Simulation summary

We ran r²SCAN on a (001)-oriented surface of La4Al2O9 (lanthanum aluminum oxide) (P21/c) and found that its E_surf is 1.10 J m⁻². When WSi15F64(100) (P-43m) is calculated with r2SCAN+rVV10, the E_surf is 0.12 J m⁻². When a (13-3)-oriented surface of Ag2InTe3 (silver indium telluride) (Cc) is calculated with r2SCAN+rVV10, the E_surf is 0.42 J m⁻². When Ho2PSe(102) (Pmmn) is calculated with r²SCAN, the E_surf is 0.78 J m⁻². When the (001) surface of β-Sr2SiO4 (P21/c) is calculated with r²SCAN, the E_surf is 0.86 J m⁻². We ran r²SCAN on a (101)-oriented surface of FeIr4 intermetallic (I4/m) and found that its E_surf is 2.87 J m⁻². We ran r²SCAN on a (102)-oriented surface of Li2Ta3N5 (lithium tantalum nitride) (C2/m) and found that its E_surf is 1.25 J m⁻². When a (211)-oriented surface of CaAu2In intermetallic (Fm-3m) is calculated with r2SCAN+rVV10, the E_surf is 0.99 J m⁻². When a (301)-oriented surface of CaAg2Ga intermetallic (Pnma) is calculated with r²SCAN, the E_surf is 0.90 J m⁻². When a (20-1)-oriented surface of Ta2NbS6 (tantalum niobium sulfide) (C2/m) is calculated with r2SCAN+D4, the E_surf is 0.14 J m⁻². We ran r²SCAN on the (110) surface of BaSi2 (I41/amd) and found that its E_surf is 0.55 J m⁻². In experiments on WC (P-6m2), the mean surface energy is 2.8 J/m². We ran r²SCAN on hexagonal tungsten monocarbide(11-20) (P-6m2) and found that its E_surf is 4.05 J m⁻². When the (100) surface of NiO (Fm-3m) is calculated with r2SCAN+rVV10, the E_surf is 1.41 J m⁻². When a (001)-oriented surface of TaRhTe4 (tantalum rhodium telluride) (Pmn21) is calculated with r2SCAN+D4, the E_surf is 0.16 J m⁻². When A15 Nb3Te(211) is calculated with LDA, the E_surf is 2.06 J m⁻². We ran r²SCAN on a (110)-oriented surface of CrNi27Si26 (chromium nickel silicide) (Pm-3m) and found that its E_surf is 0.66 J m⁻². We ran r²SCAN on a (301)-oriented surface of Ta5Ga3 intermetallic (I4/mcm) and found that its E_surf is 2.54 J m⁻². When a (11-22)-oriented surface of Th5Pb4 intermetallic (P63/mcm) is calculated with r²SCAN, the E_surf is 1.09 J m⁻². We ran r²SCAN on orthorhombic silver indium disulfide(210) and found that its E_surf is 0.46 J m⁻². We ran r²SCAN on a (10-13)-oriented surface of TiAuAl intermetallic (P63/mmc) and found that its E_surf is 1.57 J m⁻². When Ba5Sb2O2(101) (Ima2) is calculated with r²SCAN, the E_surf is 0.52 J m⁻². When ordered Sn0.25Si0.75(101) (P-4m2) is calculated with r2SCAN+rVV10 (remark: may be polar), the E_surf is 1.24 J m⁻². We ran r²SCAN on a (10-12)-oriented surface of Hf5Al3N (hafnium aluminum nitride) (P63/mcm) and found that its E_surf is 2.10 J m⁻². When a (010)-oriented surface of CaBi2 intermetallic (Cmcm) is calculated with r2SCAN+rVV10, the E_surf is 0.54 J m⁻². We ran r²SCAN on ordered Ba0.5Ca3.5Ta6O19(10-11) (R3) and found that its E_surf is 0.93 J m⁻². When the (017) surface of Ba3Pt4As4 (Immm) is calculated with r²SCAN, the E_surf is 0.62 J m⁻². We ran r²SCAN on the (110) surface of Mg2C3 (Pnnm) and found that its E_surf is 0.98 J m⁻². When the (20-1) surface of Rh2Ga5 (C2/c) is calculated with r²SCAN, the E_surf is 1.00 J m⁻². We ran r²SCAN on a (111)-oriented surface of YHf3N (yttrium hafnium nitride) (Pm-3m) and found that its E_surf is 1.29 J m⁻². We ran r²SCAN on silver potassium carbonate(011) (Ibca) and found that its E_surf is 0.30 J m⁻². When a (103)-oriented surface of Fe2Pt intermetallic (I4/mmm) is calculated with r²SCAN, the E_surf is 1.83 J m⁻². We ran r2SCAN+rVV10 on the (301) surface of CuCdAlTe3 (C2221) and found that its E_surf is 0.51 J m⁻².